Simulation summary

Compound & Symmetry & Theory & Result \\
\hline
Sc3CoC4 & Immm & r2SCAN meta-GGA & 1D u_rms(Sc) at 298 K 0.058 Å; 1D u_rms(Co) at 298 K 0.058 Å; 1D u_rms(C) at 298 K 0.064 Å \\
Pb2ZrTiO6 & P4mm & r2SCAN meta-GGA & 1D u_rms(Pb) at 298 K 0.114 Å; 1D u_rms(Zr) at 298 K 0.066 Å; 1D u_rms(Ti) at 298 K 0.072 Å; 1D u_rms(O) at 298 K 0.101 Å \\
double perovskite La2CoFeO6 & R-3 & r2SCAN+U & 1D u_rms(La) at 298 K 0.071 Å; 1D u_rms(Co) at 298 K 0.052 Å; 1D u_rms(Fe) at 298 K 0.060 Å; 1D u_rms(O) at 298 K 0.087 Å \\
Sr2CuCl6 & P21/c & r2SCAN+rVV10 & 1D u_rms(Sr) at 298 K 0.122 Å; 1D u_rms(Cu) at 298 K 0.132 Å; 1D u_rms(Cl) at 298 K 0.131 Å \\
BaSr2Ge3O9 & P-1 & r2SCAN meta-GGA & 1D u_rms(Ba) at 298 K 0.108 Å; 1D u_rms(Sr) at 298 K 0.090 Å; 1D u_rms(Ge) at 298 K 0.080 Å; 1D u_rms(O) at 298 K 0.104 Å \\
Ba2AuScO6 & Fm-3m & r2SCAN meta-GGA & 1D u_rms(Ba) at 298 K 0.073 Å; 1D u_rms(Au) at 298 K 0.046 Å; 1D u_rms(Sc) at 298 K 0.064 Å; 1D u_rms(O) at 298 K 0.085 Å \\
Ca2ScNbO6 & P21/c & r2SCAN meta-GGA & 1D u_rms(Ca) at 298 K 0.084 Å; 1D u_rms(Sc) at 298 K 0.063 Å; 1D u_rms(Nb) at 298 K 0.057 Å; 1D u_rms(O) at 298 K 0.082 Å \\
Ag2FeSnSe4 & Pmn21 & r2SCAN+rVV10 & 1D u_rms(Ag) at 298 K 0.194 Å; 1D u_rms(Fe) at 298 K 0.136 Å; 1D u_rms(Sn) at 298 K 0.126 Å; 1D u_rms(Se) at 298 K 0.141 Å \\